Simulation summary

With DFT-r2SCAN, we obtain for an O atom (bonded to 2 Ga and 1 Zn; to 2 Ga and 2 Zn without the defect; 2.45 Å from the defect) at an O vacancy holding two H (charge +2; as one H on metal and a hydroxyl; the missing O was bonded to 2 Ga and 2 Zn; nearest metals Ga at 1.7 Å, Ga at 2.3 Å, Zn at 2.4 Å, Zn at 2.5 Å and Ga at 3.5 Å) in amorphous Ga-Zn oxide (Ga:Zn = 2:1) (remark: not checked against measurements; a learned potential made the glass; without the cell's charged background, about 0.2 eV higher per unit of positive charge; with the core hole its sign may differ) an initial-state contribution to the O 1s binding energy shift from the average over O atoms in the defect-free film of 0.26 eV and an initial-state ΔBE(O 1s) vs. the same atom without the defect of 0.30 eV.